{"formula": "elemental silicon (Si)", "case": "carbon interstitial, charge -1, spin 1/2, about Cs symmetry, nucleus: C with 3 Si at 1.76 to 1.81 Å, part of the defect, 1.76 Å from the atom with the most spin", "xc": "r2SCAN on HSE06 geometries", "local spin population from Voronoi analysis [electrons]": 0.017}
{"formula": "3C-carborundum", "case": "nitrogen interstitial, 3C polytype, charge +2, spin 1/2, about C2v symmetry, nucleus: Si with 4 C at 1.84 to 1.89 Å, 2.65 Å from the atom with the most spin, mean of 2 alike", "xc": "HSE06", "local spin population from Voronoi analysis [electrons]": 0.058, "s-orbital spin population in the atom's PAW sphere [electrons]": 0.006, "p contribution to the site's PAW-sphere spin magnetisation [electrons]": 0.039, "N_d↑ − N_d↓ in the atom's PAW sphere [electrons]": 0.010}